DFT results

| Formula | Space group | System | measured | Theory | Remark | Result |
|---|---|---|---|---|---|---|
| Al2Ga2Mg(100) | I4/mmm | t_film = 6.2 Å | - | HISS | doubtful: it includes the strain energy of another functional's geometry | specific surface energy 0.88 J/m^2 |
| Pd3Ti3Ge2Si | P-62m | - | - | r2SCAN | - | formation enthalpy -0.77 eV per atom |
| SnS2 | R-3m | Hf dopant on a Sn site (site 2 of 2), site fraction 1/12 | undoped SnS2 (CdI2 type, berndtite, P-3m1): band gap 2.2 eV | r2SCAN | - | calculated largest energy gap near the Fermi level 1.099 eV; calculated occupied-unoccupied gap 1.099 eV |
| TiZrAs(100) | I4/mmm | t_film = 7.5 Å | - | PBEsol | - | near-Fermi-level density of states (DOS, window half-width ≈ 0.2 eV) 1.065 states/eV per atom |
| La2InGe | Amm2 | (110) surface, 9.4 Å film | - | LDA | - | near-Fermi-level density of states (DOS, window half-width ≈ 0.2 eV) 0.982 states/eV per atom |
| MoTa2Ti | Immm | W dopant on a Ta site, site fraction 1/18 | - | r2SCAN | - | ΔE_sub -0.10 eV |
| GeSSe | - | As dopant on a Se site in a sheet, 8.33% As doping | - | PBEsol | - | near-Fermi-level density of states (DOS, window half-width ≈ 0.4 eV) 0.219 states/eV per atom |
| Mg14CuAl | P-6m2 | - | - | LDA | - | near-Fermi-level density of states (DOS, window half-width ≈ 0.4 eV) 0.347 states/eV per atom |
| ZrS3 | P2_1/m | sheet, 2 monolayers | bulk ZrS3 (ZrSe3 type, P21/m): optical gap 2.08 eV (single crystal, indirect exciton gap, E perpendicular to b, optical absorption) | HSE06+D3 | - | calculated E_gap 2.00 eV |
| Ag2Pt3 | I4/mmm | - | - | PBEsol | - | second-order elastic constant C33 243.5 GPa; second-order elastic constant C44 73.13 GPa; ν_VRH 0.374; longitudinal wave velocity of the polycrystalline aggregate 3.998 km s⁻¹; shear sound speed (polycrystalline) 1.796 km s⁻¹; Debye temperature from elastic constants 241.5 K |
| GaZnTiHf(100) | I-4m2 | t_film = 4.1 Å | - | r2SCAN | - | vacuum work function 3.87 eV |
| Rh2MoTi3(110) | P4/mmm | t_film = 4.4 Å | - | HSE06 | - | calculated E_gap 0.00 eV |
| In3Al3PSb5 | P3m1 | neutral In-on-Al antisite (site 3 of 3), 36-atom cell | - | r2SCAN | - | calculated occupied-unoccupied gap 0.017 eV |
| ordered Cu2Mo0.5W1.5O7 | P1 | - | - | PET-MAD-S 1.6 (machine-learned potential) | - | mixing enthalpy with respect to P-1 Cu2Mo2O7 and P-1 Cu2W2O7 -1.623 meV per atom |
| Al4NPAs2 | Pmm2 | - | - | HSE03 | - | near-Fermi-level density of states (DOS, window half-width ≈ 0.4 eV) 0.018 states/eV per atom |
| In2GaSe2S | P3m1 | P substituting for Se (site 2 of 4), 1 in 16 | - | HSE06+D3(BJ) | doubtful: it includes the strain energy of another functional's geometry | ΔE_sub 2.19 eV |
| Zn2AuPdSr2 | Pmc2_1 | - | - | PET-OMat-S (machine-learned potential) | - | shear sound speed (polycrystalline) 1.599 km s⁻¹; Debye temperature from elastic constants 185.9 K |
| Al4In2N3P3 | P1 | Cd dopant on an In site (site 1 of 2), site fraction 1/4 | - | HSE06 | - | ΔE_sub 0.27 eV |
| ordered InGaS2.5Se0.5(100) | C2 | t_film = 13.9 Å | - | HSE06 | doubtful: the cells may differ in a second way, such as a distortion that only some of them made, so their differences needn't come from the stated change | calculated E_gap 1.88 eV |
| Ca3N2(11-20) | P-3m1 | t_film = 5.8 Å | bulk Ca3N2 (α, anti-bixbyite, Ia-3): band gap 1.55 eV | r2SCAN | - | calculated E_gap 0.80 eV |
| ordered Au2Si0.5Ge0.5O3 | P1 | - | - | TM | doubtful: it includes the strain energy of another functional's geometry | formation enthalpy -0.87 eV per atom |
| AgNCO | P2_1/m | - | - | rev-vdW-DF2 | - | median optical transition energy 5.087 eV |
| Ti2PBi(11-20) | P6_3/mmc | t_film = 3.6 Å | - | HSE06 | doubtful: it includes the strain energy of another functional's geometry | specific surface energy 1.00 J/m^2 |
| Zn3Cd3Se2Te4 | Pm | - | - | PBEsol | - | calculated largest energy gap near the Fermi level 0.685 eV; calculated occupied-unoccupied gap 0.685 eV |